First-principles data

With vdW-DF-cx, we obtain for WTe2 [Pmn21] a spin moment per W atom of 0.00 μ_B.